C₁₀H₂Cl₂O₂S₂ in P2₁/c, at 6 gigapascals; vdW-DF-cx; calculated band gap 0.3 eV
Pb3Zn3Se5Te in P3m1; AM05; calculated band gap 0.3 eV